Simulation summary

Crystal, Symmetry, System, Functional, Surface energy per unit area [J/m^2]
In₄Se₃S₂, "C2/m, monoclinic", (20-3) face, r2SCAN+rVV10, 0.30
stannite-type silver zinc tin sulfide, -, (110) face, r2SCAN, 0.47
TiZn2Ga, P4/mmm, (112) surface, r2SCAN, 1.77
Ni3Ge4, C2/m, "(100) surface, no spin", r2SCAN, 1.30
LaPtIn, "P-62m, hexagonal", (10-11) face, r2SCAN, 1.12
ZrCu₄Ag, "F-43m, cubic", (110) face, r2SCAN, 1.90
KAg2BiS3, P-1, (011) surface, r2SCAN+rVV10, 0.44
ordered In₀.₇₅Al₀.₂₅P, "P-43m, cubic", (100) face, r2SCAN, 1.03
La₃HfO, "Pm-3m, cubic", (100) face, r2SCAN+rVV10, 1.12
Ti₃NiSi₃, "C2/m, monoclinic", "(113) face, nonmagnetic calculation", r2SCAN, 1.98
BaCu₂O₂, "I4₁/amd, tetragonal", (001) face, r2SCAN, 0.77
TiNb₄Mo₃, "Im-3m, cubic", (310) face, r2SCAN, 2.75
GdNi₄In, "F-43m, cubic", (211) face, r2SCAN, 1.70
Fe3Al2Ge, P63/mmc, (10-12) surface, r2SCAN, 1.60
Ca3Pd7Si4, C2/m, (111) surface, r2SCAN, 1.15
SrPd₅, "P6/mmm, hexagonal", (11-21) face, LDA, 1.62